Calculated properties

LiAuAsCl (space group Pmmn); r2SCAN+SOC (remark: doubtful: the k-mesh, or the interpolation on it, may be too coarse); density of electronic states g(E) within roughly 0.2 eV on either side of the Fermi level: 0.132 states/eV per atom
WMoC2 (space group Pmm2), +1.12% shear strain between [100] and [010]; PBE; density of electronic states g(E) within roughly 0.2 eV on either side of the Fermi level: 0.186 states/eV per atom; mean carrier speed at the Fermi energy: 5.052 10⁵ m/s
ScTaSb2Cl2 (space group P2/m), on the lattice of ScTaAs2Cl2; LDA; density of electronic states g(E) within roughly 0.2 eV on either side of the Fermi level: 0.598 states/eV per atom
LuCoTeSe (space group P3m1); PBEsol; density of electronic states g(E) within roughly 0.2 eV on either side of the Fermi level: 0.810 states/eV per atom; mean carrier speed at the Fermi energy: 3.115 10⁵ m/s
WCrGe2Si2 (space group Amm2), -1% equibiaxial strain in (100); LDA (remark: doubtful); density of electronic states g(E) within roughly 0.2 eV on either side of the Fermi level: 0.149 states/eV per atom
Ti3Pd3GeSi2 (space group P-62m), (0001) in-plane biaxial strain of -3.6%, no out-of-plane cell relaxation; PBEsol; density of electronic states g(E) within roughly 0.2 eV on either side of the Fermi level: 0.528 states/eV per atom; energy relative to the unstrained structure: 55.66 meV/atom; mean biaxial stress (tension positive): -17.57 GPa
Na3Au (space group Fm-3m); LDA+SOC; density of electronic states g(E) within roughly 0.2 eV on either side of the Fermi level: 0.286 states/eV per atom; mean carrier speed at the Fermi energy: 7.780 10⁵ m/s
V2GeO (space group Cmmm); revTPSS; density of electronic states g(E) within roughly 0.2 eV on either side of the Fermi level: 0.655 states/eV per atom